Task: estimate the CHGNet 0.3.0 (machine-learned potential) result for ScAl$_3$C$_3$ (P6$_3$/mmc) (-0.5% uniaxial strain along [0001]) (remark: without LO-TO splitting).
Answer: maximum zone-center phonon frequency (no LO-TO splitting) 702 cm⁻¹

Task: estimate the SevenNet-0 (machine-learned potential) result for ordered Sn$_{0.25}$Si$_{0.75}$ (P$\bar{4}$m2) (remark: without LO-TO splitting).
Answer: maximum zone-center phonon frequency (no LO-TO splitting) 413 cm⁻¹

Q: What does GGA-PBEsol give for Y$_2$ScInN$_4$ (P2/m) (-2.4% biaxial strain in the (001) plane)?
A: The maximum distance from N to its first-shell neighbors is 2.395 angstrom and the ε$_⊥$ (normal to the (001) plane) is 1.291 %.

Task: estimate the GGA-PBEsol result for BaAl$_2$HfO$_6$ (R32) (at 6 GPa).
Answer: orientationally averaged effective hole mass (harmonic average) 1.058 m₀